Simulation summary

We ran r²SCAN on Ti2AlNaGeO8 (Cm, #8) and found that its calculated band gap is 2.95 eV.